First-principles data

- bare GaN(10-10), surface Ga atom (bonded to H and 3 N; 0.2 Å above the adsorbate-free surface's top heavy atom) beside the adsorbed product of the step H2 → H* + H* (H2 dissociates at a bond to H), coverage 1.01 per nm²: r2SCAN on r2SCAN+rVV10 geometries (remark: the product may have lower forms) Bader atomic charge q(Ga) in the electronic ground state 1.46 e, Ga Bader charge (core-hole state, incl. hole charge) 1.78 e